Formula	Symmetry	Functional	Result
MgZnSi2P4	I-4	r²SCAN	largest linear electro-optic coefficient 2.79 pm/V; (n³r)_max 70.7 pm/V; maximum electro-optic figure of merit n³r/ε (ε along the field) 6.59 pm/V
ullmannite-type IrSbSe	P2₁3	r²SCAN	largest linear electro-optic coefficient 0.12 pm/V; (n³r)_max 7.38 pm/V; maximum electro-optic figure of merit n³r/ε (ε along the field) 0.36 pm/V; refraction index 3.987
Ta₄Ir₅Sb₅	I4̄	r²SCAN	largest linear electro-optic coefficient 0.54 pm/V; (n³r)_max 34.7 pm/V; maximum electro-optic figure of merit n³r/ε (ε along the field) 1.57 pm/V
AgAlSiS₄	I4̄	r²SCAN	largest linear electro-optic coefficient 2.84 pm/V; (n³r)_max 31.2 pm/V; maximum electro-optic figure of merit n³r/ε (ε along the field) 4.24 pm/V